crystal & space group & case & method & result \\
\hline
ordered PbTe0.5S0.5 & R-3m & +3% biaxial strain in the (0001) plane, other dimensions held & DFT-PBE & frequency of the lowest Γ-point optical mode (negative values denote imaginary frequencies) -56.83 cm^-1 \\
half-Heusler ScPtSb & F-43m & - & DFT-PBE & frequency of the lowest Γ-point optical mode (negative values denote imaginary frequencies) 148.7 cm^-1 \\
WS2 & - & sheet, +1.5% biaxial strain in its plane & revPBE & frequency of the lowest Γ-point optical mode (negative values denote imaginary frequencies) 276.8 cm^-1 \\
L10 FePt & - & +0.5% biaxial strain in the (001) plane & SevenNet-0 (machine-learned potential) & frequency of the lowest Γ-point optical mode (negative values denote imaginary frequencies) 99.49 cm^-1 \\
AlCuRh & P3m1 & - & MACE-MPA-0 (machine-learned potential) & frequency of the lowest Γ-point optical mode (negative values denote imaginary frequencies) 90.55 cm^-1 \\
B11 AuTi & P4/nmm & - & DFT-PBEsol & frequency of the lowest Γ-point optical mode (negative values denote imaginary frequencies) 105.2 cm^-1 \\
O6PbSnTi2 & P4/mmm & at 3 GPa & SevenNet-l3i5 (machine-learned potential) & frequency of the lowest Γ-point optical mode (negative values denote imaginary frequencies) -178.1 cm^-1 \\
Mg2ZnCl6 & C2/m & - & PBE+D3(BJ) & frequency of the lowest Γ-point optical mode (negative values denote imaginary frequencies) 72.96 cm^-1; relative permittivity εr (electronic contribution, averaged over directions) 3.096; orientationally averaged refractive index in the long-wavelength limit 1.760 \\